Zn4Sr3 in Immm | DFT-HSE06 | DOS within ~0.2 eV of E_F: 0.718 states/eV per atom
CuAgBa2 in P4/mmm | DFT-r2SCAN | DOS within ~0.2 eV of E_F: 0.934 states/eV per atom | direction-averaged ω_p: 4.631 eV | in-plane Drude plasma frequency: 4.792 eV | ħω_p,c: 4.292 eV | (ρλ)_avg over directions: 12.75 10⁻¹⁶ Ω m² | in-plane ρλ product: 11.87 10⁻¹⁶ Ω m²
ZnPd3 in P-6m2 | rMS-RPBEl | DOS within ~0.2 eV of E_F: 0.956 states/eV per atom | average Fermi velocity: 3.636 10⁵ m/s
Ti2GeN in P63/mmc | r²SCAN+SOC | DOS within ~0.2 eV of E_F: 0.501 states/eV per atom
NbZrGe2As2 in P4mm | OFR2 | DOS within ~0.2 eV of E_F: 0.253 states/eV per atom
ZnAgAu2 in Fm-3m, 16 GPa | SCAN+rVV10 | DOS within ~0.2 eV of E_F: 0.241 states/eV per atom | average Fermi velocity: 14.80 10⁵ m/s
VInSe2 in P-6m2, applied [0001]–[1-100] shear of +1.5% | WC | DOS within ~0.2 eV of E_F: 0.558 states/eV per atom | average Fermi velocity: 3.493 10⁵ m/s
NiGe in P6/mmm | DFT-r2SCAN | DOS within ~0.2 eV of E_F: 0.610 states/eV per atom | direction-averaged ω_p: 5.016 eV | in-plane Drude plasma frequency: 3.999 eV | ħω_p,c: 6.596 eV | (ρλ)_avg over directions: 10.36 10⁻¹⁶ Ω m² | in-plane ρλ product: 13.83 10⁻¹⁶ Ω m²